Computed values

r²SCAN on r²SCAN+rVV10 geometries gives intact adsorbed HCOOH on silylated SiO2 (α-cristobalite, (101) face) with 2.4 –OSi(CH₃)₃ and 2.4 residual OH per nm² (at a coverage of 0.61/nm²) (remark: one of several forms of this termination; at best metastable, as a reacted form is lower) an adsorbate-induced vacuum level shift relative to the adsorbate-free surface of -0.08 eV. r²SCAN on r²SCAN+rVV10 geometries predicts that intact adsorbed pyridine on Si(100)-(2×1), with one F on each dimer atom (coverage 0.85 per nm²) (remark: at best metastable, as a reacted form is lower) has an adsorbate-induced vacuum level shift relative to the adsorbate-free surface of -1.75 eV. r²SCAN on r²SCAN+rVV10 geometries gives intact adsorbed BCl3 on amorphous Al2O3 with 7.2 F atoms/nm² (at a coverage of 0.90/nm²) (remark: one small patch, and a learned potential made the glass; the surface is metastable, as it has a lower form; partly dissociated, with a bond stretched by over 18%; at best metastable, as a reacted form is lower; a bond of the surface opens) an adsorbate-induced vacuum level shift relative to the adsorbate-free surface of 0.14 eV. r²SCAN on r²SCAN+rVV10 geometries predicts that intact adsorbed Sn(NMe2)4 on clean amorphous InGaZnO4 (at a coverage of 0.86/nm²) (remark: one small patch, and a learned potential made the glass) has an adsorbate-induced vacuum level shift relative to the adsorbate-free surface of -1.41 eV.